1. GaP(110), otherwise clean, reaction AsH3(g) + Cl* → AsH2* + HCl(g) (exchange with a surface group; the molecule's H atom bonds to the surface group's Cl atom, and the rest of the molecule stays on the surface) at a surface Ga atom, a neighbouring P is H-terminated, 1.25 nm² supercell: r2SCAN+rVV10 (remark: not checked against measurements) adsorption energy before reaction (negative if bound) -0.97 eV, reaction energy (from the separated reactants to the separated products) 0.83 eV, reaction energy (from the separated reactants to the adsorbed products, before desorption) 0.38 eV, desorption energy of the gaseous product 0.45 eV
2. C(100)-(2×1):H diamond with one H per dimer C, etch step (*C)2(*CH)CH + HCl(g) → (*C)(*CH)CHCl + *CH (HCl breaking the C-C back bond), supercell cross-section 1.01 nm²: r2SCAN+rVV10 (remark: not checked against measurements) adsorption energy before reaction (negative if bound) -0.15 eV, reaction energy (from the separated reactants to the product) 3.37 eV, reaction energy (from the separated reactants to the product, at the best site found) 3.30 eV